Relaxed structures from a DFT study of Cl on S's site at the Zn core of the 30° Shockley partial in ZnS (F-43m)

They can include metastable forms and reference structures, such as a clean host or a free molecule. Learned potentials proposed many of the starting structures, and made any amorphous part.

The defect in the perfect supercell (ClS287Zn288, charge -1), relaxed in r2SCAN:
576
Lattice="19.8046 -18.672 0 19.8046 18.672 0 0 0 15.2456" pbc="T T T"
S 19.803 -16.338 0
Zn 22.006 -15.56 0
S 15.401 -13.221 0
S 22.002 -13.227 0
Zn 24.202 -12.451 0.001
Zn 17.603 -12.444 0.001
S 11.001 -10.11 0
S 17.601 -10.112 0
S 24.2 -10.117 0
Zn 13.201 -9.332 0
Zn 19.801 -9.336 0
Zn 26.397 -9.344 0.003
S 13.201 -7 0
S 19.8 -7.002 0
S 26.398 -7.006 0.001
Zn 8.802 -6.222 0
Zn 15.401 -6.223 0
Zn 21.998 -6.225 0
Zn 28.592 -6.243 0.02
S 8.802 -3.889 0
S 15.401 -3.889 0
S 21.998 -3.892 0
S 35.215 -3.901 0.017
Zn 4.404 -3.112 -0.001
Zn 11.002 -3.111 0
Zn 17.6 -3.113 0
Zn 24.193 -3.111 0.001
S 4.401 -0.778 0
S 11.002 -0.778 0
S 17.602 -0.779 0
S 24.2 -0.778 0.001
S 37.408 -0.778 0
Zn 0.006 0.003 0
Zn 6.602 -0.001 0
Zn 13.202 -0.001 0
Zn 19.801 -0.001 0
Zn 26.393 0.008 0.006
Zn 33.019 0.018 0.02
S 6.601 2.333 0
S 13.203 2.333 0
S 19.804 2.332 0
S 26.403 2.337 0.001
S 33.007 2.341 0.001
Zn 8.801 3.109 0
Zn 15.403 3.108 0
Zn 22.003 3.112 0.001
Zn 28.6 3.122 0.001
Zn 35.211 3.121 0.003
S 8.8 5.445 0
S 15.405 5.444 0
S 22.006 5.445 0
S 28.605 5.451 0
Zn 11.001 6.216 0.001
Zn 17.607 6.217 0
Zn 24.205 6.225 0
Zn 30.805 6.23 0
S 11.002 8.557 0
S 17.608 8.553 0.001
S 24.207 8.558 0
Zn 13.209 9.309 0.009
Zn 19.81 9.331 0
Zn 26.406 9.338 0
S 13.214 11.666 0.017
S 19.809 11.667 0.001
S 26.407 11.671 0
Zn 22.012 12.447 0
S 22.007 14.781 -0.001
Zn 17.631 15.562 0.009
Zn 30.697 -3.035 0.184
Zn 18.707 -15.556 1.907
S 18.702 -13.224 1.906
S 25.303 -13.228 1.906
Zn 14.302 -12.442 1.907
Zn 20.903 -12.448 1.906
S 14.301 -10.111 1.906
S 20.9 -10.115 1.906
S 27.502 -10.118 1.906
Zn 9.901 -9.333 1.905
Zn 16.501 -9.334 1.906
Zn 23.099 -9.339 1.907
S 9.901 -7 1.905
S 16.5 -7.001 1.906
S 23.098 -7.004 1.906
S 29.701 -7.01 1.912
Zn 12.101 -6.222 1.905
Zn 18.7 -6.224 1.906
Zn 25.295 -6.229 1.909
Zn 31.894 -6.243 1.923
S 5.502 -3.89 1.905
S 12.101 -3.889 1.905
S 18.7 -3.891 1.906
S 25.295 -3.894 1.906
S 31.921 -3.901 1.915
Zn 7.703 -3.111 1.905
Zn 14.301 -3.112 1.905
Zn 20.898 -3.113 1.906
Zn 27.483 -3.11 1.919
Zn 34.12 -3.094 1.923
S 1.101 -0.778 1.906
S 7.702 -0.778 1.905
S 14.302 -0.778 1.905
S 20.902 -0.779 1.906
S 27.505 -0.779 1.905
S 34.113 -0.771 1.912
Zn 3.303 0 1.906
Zn 9.902 -0.001 1.905
Zn 16.502 -0.002 1.906
Zn 23.099 0.001 1.908
Zn 29.695 0.02 1.92
Zn 36.32 0.009 1.91
S 3.3 2.333 1.906
S 9.902 2.333 1.906
S 16.504 2.332 1.905
S 23.104 2.333 1.906
S 29.705 2.343 1.906
S 36.309 2.338 1.906
Zn 5.501 3.11 1.906
Zn 12.102 3.108 1.906
Zn 18.704 3.109 1.906
Zn 25.302 3.115 1.908
Zn 31.907 3.122 1.909
S 12.103 5.444 1.906
S 18.706 5.443 1.906
S 25.305 5.447 1.906
S 31.906 5.452 1.906
Zn 7.699 6.218 1.907
Zn 14.305 6.213 1.907
Zn 20.906 6.221 1.906
Zn 27.504 6.228 1.907
S 14.308 8.552 1.91
S 20.907 8.556 1.906
S 27.506 8.56 1.905
Zn 9.897 9.32 1.91
Zn 16.511 9.327 1.907
Zn 23.108 9.335 1.905
S 16.509 11.665 1.908
S 23.108 11.669 1.906
Zn 18.715 12.443 1.907
Zn 25.308 12.449 1.905
S 18.711 14.778 1.91
Zn 20.915 15.561 1.907
S 19.805 -16.337 3.811
Zn 22.006 -15.56 3.812
S 15.402 -13.223 3.812
S 22.003 -13.226 3.811
Zn 24.203 -12.45 3.812
Zn 17.603 -12.445 3.812
S 11.001 -10.11 3.811
S 17.601 -10.113 3.811
S 24.201 -10.116 3.811
Zn 13.201 -9.332 3.811
Zn 19.8 -9.336 3.812
Zn 26.4 -9.341 3.813
S 13.201 -7 3.811
S 19.799 -7.003 3.811
S 26.401 -7.005 3.812
Zn 8.802 -6.222 3.811
Zn 15.401 -6.223 3.811
Zn 21.998 -6.225 3.812
Zn 28.596 -6.228 3.819
S 8.802 -3.889 3.811
S 15.401 -3.89 3.811
S 22 -3.891 3.812
S 28.605 -3.892 3.81
S 35.214 -3.893 3.813
Zn 4.405 -3.112 3.811
Zn 11.002 -3.111 3.811
Zn 17.6 -3.113 3.811
Zn 24.196 -3.112 3.814
Zn 30.801 -3.109 3.829
S 4.402 -0.778 3.811
S 11.002 -0.778 3.811
S 17.602 -0.779 3.811
S 24.203 -0.779 3.811
S 30.807 -0.778 3.81
S 37.412 -0.778 3.813
Zn 0.006 0.002 3.812
Zn 6.603 -0.001 3.811
Zn 13.202 -0.002 3.811
Zn 19.801 -0.001 3.812
Zn 26.4 0.003 3.814
Zn 33.006 0.01 3.819
S 6.601 2.333 3.811
S 13.203 2.333 3.811
S 19.804 2.332 3.811
S 26.405 2.334 3.811
S 33.007 2.339 3.812
Zn 8.801 3.109 3.811
Zn 15.404 3.107 3.812
Zn 22.003 3.111 3.812
Zn 28.602 3.119 3.815
Zn 35.209 3.118 3.813
S 8.801 5.444 3.812
S 15.406 5.442 3.812
S 22.006 5.444 3.811
S 28.605 5.45 3.812
Zn 11.002 6.216 3.812
Zn 17.606 6.218 3.812
Zn 24.205 6.225 3.812
Zn 30.805 6.23 3.812
S 11.003 8.553 3.813
S 17.608 8.554 3.812
S 24.207 8.558 3.811
Zn 13.203 9.325 3.814
Zn 19.81 9.332 3.812
Zn 26.406 9.338 3.811
S 13.207 11.664 3.813
S 19.809 11.666 3.812
S 26.407 11.671 3.811
Zn 15.409 12.443 3.813
Zn 22.011 12.447 3.811
S 22.009 14.781 3.812
Zn 17.613 15.562 3.814
Zn 18.706 -15.557 5.717
S 18.702 -13.225 5.717
S 25.304 -13.227 5.717
Zn 14.302 -12.443 5.717
Zn 20.903 -12.448 5.717
S 14.301 -10.111 5.717
S 20.901 -10.114 5.717
S 27.504 -10.117 5.717
Zn 9.901 -9.332 5.717
Zn 16.501 -9.334 5.717
Zn 23.1 -9.338 5.717
S 9.901 -7 5.717
S 16.5 -7.001 5.717
S 23.1 -7.004 5.717
S 29.706 -7.006 5.717
Zn 12.101 -6.222 5.717
Zn 18.7 -6.224 5.717
Zn 25.297 -6.226 5.717
Zn 31.905 -6.233 5.717
S 5.503 -3.89 5.717
S 12.101 -3.889 5.717
S 18.7 -3.891 5.717
S 25.303 -3.892 5.717
S 31.914 -3.896 5.716
Zn 7.704 -3.111 5.717
Zn 14.301 -3.112 5.717
Zn 20.898 -3.113 5.717
Zn 27.499 -3.111 5.717
Zn 34.114 -3.108 5.716
S 1.103 -0.779 5.717
S 7.702 -0.778 5.717
S 14.302 -0.778 5.717
S 20.902 -0.779 5.717
S 27.505 -0.779 5.717
S 34.11 -0.777 5.717
Zn 3.304 0 5.717
Zn 9.902 -0.001 5.717
Zn 16.502 -0.002 5.717
Zn 23.101 0 5.717
Zn 29.702 0.005 5.717
Zn 36.313 0.005 5.717
S 3.3 2.334 5.717
S 9.902 2.333 5.717
S 16.504 2.331 5.717
S 23.104 2.333 5.717
S 29.706 2.336 5.717
S 36.309 2.336 5.717
Zn 5.501 3.11 5.717
Zn 12.103 3.107 5.717
Zn 18.704 3.109 5.717
Zn 25.302 3.114 5.717
Zn 31.905 3.12 5.717
S 12.104 5.443 5.717
S 18.706 5.443 5.717
S 25.305 5.446 5.717
S 31.906 5.45 5.717
Zn 7.699 6.219 5.717
Zn 14.304 6.216 5.717
Zn 20.906 6.221 5.717
Zn 27.504 6.229 5.717
S 14.307 8.553 5.717
S 20.908 8.555 5.717
S 27.506 8.561 5.717
Zn 9.898 9.328 5.717
Zn 16.508 9.33 5.717
Zn 23.108 9.335 5.717
S 16.508 11.666 5.716
S 23.108 11.669 5.717
Zn 18.711 12.445 5.716
Zn 25.308 12.449 5.717
S 18.709 14.779 5.716
Zn 20.912 15.56 5.717
S 19.805 -16.337 7.622
Zn 22.006 -15.56 7.622
S 15.402 -13.223 7.622
S 22.003 -13.226 7.623
Zn 24.203 -12.45 7.622
Zn 17.603 -12.445 7.622
S 11.001 -10.11 7.622
S 17.601 -10.113 7.622
S 24.201 -10.116 7.622
Zn 13.201 -9.332 7.622
Zn 19.8 -9.336 7.622
Zn 26.4 -9.341 7.621
S 13.201 -7 7.623
S 19.8 -7.003 7.623
S 26.401 -7.005 7.622
Zn 8.802 -6.222 7.622
Zn 15.401 -6.223 7.623
Zn 21.998 -6.225 7.622
Zn 28.596 -6.228 7.615
S 8.802 -3.889 7.623
S 15.401 -3.889 7.623
S 21.999 -3.891 7.622
S 28.605 -3.892 7.624
S 35.214 -3.893 7.62
Zn 4.405 -3.112 7.622
Zn 11.002 -3.111 7.623
Zn 17.6 -3.113 7.623
Zn 24.196 -3.112 7.619
Zn 30.801 -3.11 7.604
S 4.402 -0.778 7.623
S 11.002 -0.778 7.623
S 17.602 -0.779 7.623
S 24.203 -0.779 7.623
S 30.808 -0.778 7.624
S 37.412 -0.778 7.621
Zn 0.006 0.002 7.621
Zn 6.603 -0.001 7.623
Zn 13.202 -0.002 7.623
Zn 19.801 -0.001 7.622
Zn 26.4 0.003 7.62
Zn 33.006 0.01 7.615
S 6.601 2.333 7.623
S 13.203 2.333 7.623
S 19.804 2.332 7.623
S 26.405 2.334 7.623
S 33.007 2.339 7.622
Zn 8.801 3.109 7.622
Zn 15.404 3.107 7.622
Zn 22.003 3.111 7.622
Zn 28.602 3.119 7.619
Zn 35.209 3.118 7.621
S 8.801 5.444 7.623
S 15.406 5.442 7.622
S 22.006 5.444 7.623
S 28.605 5.45 7.622
Zn 11.002 6.216 7.622
Zn 17.606 6.218 7.622
Zn 24.205 6.225 7.622
Zn 30.805 6.23 7.622
S 11.003 8.553 7.621
S 17.608 8.554 7.621
S 24.207 8.558 7.622
Zn 13.203 9.325 7.619
Zn 19.81 9.332 7.622
Zn 26.406 9.338 7.622
S 13.207 11.664 7.62
S 19.809 11.666 7.621
S 26.407 11.671 7.622
Zn 15.409 12.443 7.619
Zn 22.011 12.447 7.622
S 22.009 14.781 7.621
Zn 17.613 15.562 7.619
Zn 18.707 -15.556 9.527
S 18.702 -13.224 9.528
S 25.303 -13.228 9.528
Zn 14.302 -12.442 9.527
Zn 20.903 -12.448 9.528
S 14.301 -10.111 9.528
S 20.9 -10.115 9.528
S 27.502 -10.118 9.528
Zn 9.901 -9.332 9.528
Zn 16.501 -9.334 9.528
Zn 23.099 -9.339 9.527
S 9.901 -7 9.528
S 16.5 -7.001 9.528
S 23.098 -7.004 9.528
S 29.701 -7.01 9.522
Zn 12.101 -6.222 9.528
Zn 18.7 -6.224 9.528
Zn 25.295 -6.229 9.525
Zn 31.894 -6.244 9.51
S 5.502 -3.89 9.528
S 12.101 -3.889 9.528
S 18.7 -3.891 9.528
S 25.295 -3.894 9.528
S 31.921 -3.901 9.518
Zn 7.703 -3.111 9.528
Zn 14.301 -3.112 9.528
Zn 20.898 -3.113 9.527
Zn 27.482 -3.11 9.514
Zn 34.12 -3.094 9.51
S 1.101 -0.778 9.528
S 7.702 -0.778 9.528
S 14.302 -0.778 9.528
S 20.902 -0.779 9.528
S 27.505 -0.779 9.53
S 34.113 -0.772 9.522
Zn 3.303 0 9.528
Zn 9.902 -0.001 9.528
Zn 16.502 -0.002 9.528
Zn 23.099 0.001 9.527
Zn 29.695 0.02 9.514
Zn 36.32 0.009 9.524
S 3.3 2.333 9.528
S 9.902 2.333 9.528
S 16.504 2.332 9.529
S 23.104 2.333 9.528
S 29.705 2.343 9.528
S 36.309 2.338 9.528
Zn 5.501 3.11 9.528
Zn 12.102 3.108 9.528
Zn 18.704 3.109 9.528
Zn 25.302 3.115 9.527
Zn 31.907 3.122 9.524
S 12.103 5.444 9.528
S 18.706 5.443 9.528
S 25.305 5.447 9.528
S 31.906 5.452 9.528
Zn 7.699 6.218 9.528
Zn 14.305 6.213 9.527
Zn 20.906 6.221 9.528
Zn 27.504 6.228 9.528
S 14.308 8.552 9.523
S 20.907 8.556 9.528
S 27.506 8.56 9.528
Zn 9.897 9.32 9.524
Zn 16.511 9.327 9.526
Zn 23.108 9.335 9.528
S 16.509 11.665 9.525
S 23.108 11.669 9.528
Zn 18.715 12.443 9.526
Zn 25.308 12.449 9.528
S 18.711 14.778 9.523
Zn 20.915 15.561 9.526
Zn 30.697 -3.035 11.248
S 19.803 -16.338 11.434
Zn 22.006 -15.56 11.434
S 15.401 -13.221 11.434
S 22.002 -13.227 11.434
Zn 24.202 -12.451 11.434
Zn 17.603 -12.444 11.434
S 11.001 -10.11 11.434
S 17.601 -10.112 11.434
S 24.2 -10.117 11.434
Zn 13.201 -9.332 11.434
Zn 19.801 -9.336 11.434
Zn 26.397 -9.344 11.431
S 13.201 -7 11.434
S 19.8 -7.002 11.434
S 26.398 -7.006 11.434
Zn 8.802 -6.222 11.434
Zn 15.401 -6.223 11.434
Zn 21.998 -6.225 11.434
Zn 28.592 -6.242 11.414
S 8.802 -3.889 11.434
S 15.401 -3.889 11.434
S 21.998 -3.892 11.434
S 28.587 -3.9 11.439
S 35.215 -3.901 11.416
Zn 4.404 -3.112 11.434
Zn 11.002 -3.111 11.434
Zn 17.6 -3.113 11.434
Zn 24.193 -3.111 11.433
S 4.401 -0.778 11.434
S 11.002 -0.778 11.434
S 17.602 -0.779 11.434
S 24.2 -0.778 11.434
S 30.809 -0.758 11.44
S 37.408 -0.778 11.434
Zn 0.006 0.002 11.433
Zn 6.602 -0.001 11.434
Zn 13.202 -0.001 11.434
Zn 19.801 -0.001 11.434
Zn 26.393 0.008 11.428
Zn 33.019 0.018 11.413
S 6.601 2.333 11.434
S 13.203 2.333 11.434
S 19.804 2.332 11.434
S 26.403 2.337 11.434
S 33.007 2.341 11.434
Zn 8.801 3.109 11.434
Zn 15.404 3.108 11.434
Zn 22.003 3.111 11.434
Zn 28.6 3.122 11.433
Zn 35.211 3.121 11.431
S 8.8 5.445 11.434
S 15.405 5.444 11.434
S 22.006 5.445 11.434
S 28.605 5.451 11.434
Zn 11.001 6.216 11.434
Zn 17.607 6.217 11.433
Zn 24.205 6.225 11.434
Zn 30.805 6.23 11.434
S 11.002 8.557 11.434
S 17.608 8.553 11.433
S 24.207 8.558 11.434
Zn 13.209 9.31 11.425
Zn 19.81 9.331 11.433
Zn 26.406 9.338 11.434
S 13.214 11.666 11.417
S 19.809 11.667 11.432
S 26.407 11.671 11.434
Zn 15.429 12.429 11.435
Zn 22.012 12.447 11.433
S 22.007 14.781 11.434
Zn 17.631 15.562 11.424
Zn 18.709 -15.554 13.34
S 18.702 -13.223 13.34
S 25.302 -13.228 13.34
Zn 14.302 -12.442 13.34
Zn 20.903 -12.447 13.34
S 14.301 -10.111 13.34
S 20.901 -10.114 13.34
S 27.497 -10.119 13.34
Zn 9.901 -9.332 13.34
Zn 16.501 -9.334 13.34
Zn 23.1 -9.338 13.34
S 9.901 -7 13.34
S 16.5 -7.001 13.34
S 23.099 -7.004 13.34
S 29.685 -7.005 13.34
Zn 31.907 -6.456 13.34
Zn 12.101 -6.222 13.34
Zn 18.7 -6.224 13.34
Zn 25.295 -6.227 13.34
S 5.502 -3.89 13.34
S 12.101 -3.889 13.34
S 18.7 -3.891 13.34
S 25.297 -3.892 13.34
Cl 31.913 -3.889 13.34
Zn 7.703 -3.111 13.34
Zn 14.301 -3.112 13.34
Zn 20.898 -3.112 13.34
Zn 27.479 -3.095 13.339
Zn 34.33 -3.034 13.339
S 1.1 -0.779 13.34
S 7.702 -0.778 13.34
S 14.302 -0.778 13.34
S 20.901 -0.779 13.34
S 27.495 -0.772 13.34
S 34.102 -0.757 13.34
Zn 3.303 0 13.34
Zn 9.902 -0.001 13.34
Zn 16.502 -0.002 13.34
Zn 23.099 0.002 13.34
Zn 29.68 0.019 13.34
Zn 36.328 0.02 13.34
S 3.299 2.333 13.34
S 9.902 2.334 13.34
S 16.504 2.332 13.34
S 23.103 2.334 13.34
S 29.704 2.342 13.34
S 36.308 2.343 13.34
Zn 5.5 3.109 13.34
Zn 12.102 3.108 13.34
Zn 18.704 3.109 13.34
Zn 25.301 3.116 13.34
Zn 31.906 3.122 13.34
S 12.103 5.445 13.34
S 18.706 5.443 13.34
S 25.305 5.447 13.34
S 31.906 5.451 13.34
Zn 7.697 6.215 13.34
Zn 14.304 6.215 13.34
Zn 20.906 6.221 13.34
Zn 27.504 6.229 13.34
S 14.305 8.556 13.34
S 20.907 8.556 13.339
S 27.506 8.561 13.34
Zn 9.889 9.311 13.34
Zn 16.512 9.32 13.339
Zn 23.108 9.335 13.339
S 16.515 11.661 13.339
S 23.108 11.669 13.339
Zn 18.721 12.444 13.339
Zn 25.308 12.449 13.339
S 18.706 14.78 13.339
Zn 20.913 15.56 13.339
S 28.587 -3.9 15.24
S 30.809 -0.758 15.24
Zn 15.429 12.429 15.243
